Experimentally, Pd (Fm-3m) has a Poisson's ratio of 0.39 (296 K, annealed). Experimentally, Pd (fcc, Fm-3m) has a longitudinal speed of sound of 4540 m/s (293 K) and a transverse speed of sound of 1900 m/s, or 1.9 km/s. Experimentally, Pd (phase not stated, 3-layer polytype) has a Debye temperature of 275 K (calorimetric, Debye curve fitted where Cm = half of 3R). We ran DFT (r2SCAN) on hexagonal close-packed Pd and found that its elastic constant C33 is 272.4 GPa, its elastic constant C44 is 25.31 GPa, its Poisson's ratio (Hill average) is 0.419, its longitudinal speed of sound in a polycrystal is 4.390 km/s, its transverse speed of sound in a polycrystal is 1.636 km/s and its elastic Debye temperature is 223.9 K. We ran DFT (PBEsol) on YRu2Cu2C [No. 123] and found that its elastic constant C33 is 236.6 GPa, its elastic constant C44 is 31.87 GPa, its Drude plasma energy (mean over directions) is 3.604 eV, its Drude plasma energy (in the basal plane) is 3.605 eV, its Drude plasma energy (along c) is 3.600 eV and its resistivity times mean free path, ρλ (mean over directions) is 12.81 10⁻¹⁶ Ω m². When Cs2N3Br [No. 127] is calculated with DFT (PBEsol), the elastic constant C33 is 28.35 GPa, the elastic constant C44 is 8.08 GPa, the Poisson's ratio (Hill average) is 0.270, the longitudinal speed of sound in a polycrystal is 2.648 km/s, the transverse speed of sound in a polycrystal is 1.485 km/s and the elastic Debye temperature is 164.7 K. When AlGaSnI6 [R3] is calculated with rVV10, the elastic constant C33 is 21.11 GPa, the elastic constant C44 is 5.49 GPa, the highest zone-centre vibration of the computed cell is 347.7 cm⁻¹, the energy of mixing from Ga2SnI6 and Al2SnI6 in the R3 structure is -13.87 meV/atom and the Poisson's ratio (Hill average) is 0.290. We ran DFT (PBEsol) on KBaSeBr [P4/mmm] and found that its elastic constant C33 is 58.31 GPa, its elastic constant C44 is 8.89 GPa, its Poisson's ratio (Hill average) is 0.269, its longitudinal speed of sound in a polycrystal is 3.489 km/s, its transverse speed of sound in a polycrystal is 1.962 km/s and its elastic Debye temperature is 198.9 K. We ran vdW-DF2 on KAgH2F4 [I422] and found that its elastic constant C33 is 66.65 GPa, its elastic constant C44 is 8.56 GPa, its Poisson's ratio (Hill average) is 0.378, its longitudinal speed of sound in a polycrystal is 4.082 km/s, its transverse speed of sound in a polycrystal is 1.805 km/s and its elastic Debye temperature is 257.5 K. We ran DFT (PBEsol) on K2Sr2AsP [P-4m2] and found that its elastic constant C33 is 54.62 GPa, its elastic constant C44 is 11.03 GPa, its Poisson's ratio (Hill average) is 0.285, its longitudinal speed of sound in a polycrystal is 3.991 km/s, its transverse speed of sound in a polycrystal is 2.188 km/s and its elastic Debye temperature is 224.3 K. We ran DFT (PBEsol) on KTlSi [No. 187] and found that its elastic constant C33 is 31.52 GPa, its elastic constant C44 is 7.99 GPa, its Poisson's ratio (Hill average) is 0.242, its longitudinal speed of sound in a polycrystal is 3.142 km/s, its transverse speed of sound in a polycrystal is 1.833 km/s and its elastic Debye temperature is 191.5 K. In the lab, SiC (4H, P63mc) at ambient pressure shows a C33 of 553 GPa (300 K), a Poisson's ratio of 0.21 (298 K), a longitudinal speed of sound of 13.5 km/s and a Debye temperature of 1300 K (300 K). In the lab, SiC (hexagonal (4H, 6H), P63mc) at ambient pressure shows a C44 of 169 GPa (single crystal, one value given for both 4H and 6H). In the lab, SiC (phase not stated) at ambient pressure shows a transverse speed of sound of 7.5 km/s (ceramic, 298 K, hot-pressed). When 4H-SiC [No. 186] (at p = 7.5 GPa) is calculated with DFT (PBEsol), the elastic constant C33 is 589.6 GPa, the elastic constant C44 is 160.3 GPa, the Poisson's ratio (Hill average) is 0.196, the longitudinal speed of sound in a polycrystal is 12.34 km/s, the transverse speed of sound in a polycrystal is 7.583 km/s and the elastic Debye temperature is 1156 K. When Au2MgZn [P4/mmm] is calculated with DFT (PBEsol), the elastic constant C33 is 116.4 GPa, the elastic constant C44 is 60.08 GPa and the Poisson's ratio (Hill average) is 0.384. We ran HSE06+D3(BJ) on Hf3S2Se2Te2 [No. 156] and found that its elastic constant C33 is 57.19 GPa, its elastic constant C44 is 17.90 GPa and its Poisson's ratio (Hill average) is 0.205. When Sc3HfZn4 [No. 123] is calculated with DFT (PBEsol), the elastic constant C33 is 125.2 GPa, the elastic constant C44 is 77.64 GPa, the Poisson's ratio (Hill average) is 0.281, the longitudinal speed of sound in a polycrystal is 4.828 km/s, the transverse speed of sound in a polycrystal is 2.667 km/s and the elastic Debye temperature is 338.9 K.